Within HISS, an O vacancy with added 2 H near the interface of amorphous HfO2 on amorphous SiO2 (model 2) (0.3 Å into the amorphous HfO2 from interface 1) (remark: one site in one model; not checked against measurements) is found to have a total detachment energy of 2 H to free atoms at unchanged charge state +1 of 4.36 eV, a total detachment energy of 2 H to free atoms at unchanged charge state 0 of 5.33 eV and a total binding energy with respect to 2 isolated H atoms (positive = stable), Fermi level at the a-HfO2 conduction band edge of 5.33 eV.